Calculated properties

r2SCAN+U gives manaksite (KNaMnSi4O10) an avg. Bader vol. (K) of 20.2 Å3, an avg. Bader vol. (Na) of 9.3 Å3, an avg. Bader vol. (Mn) of 12.2 Å3, an avg. Bader vol. (Si) of 2.8 Å3 and an avg. Bader vol. (O) of 17.8 Å3.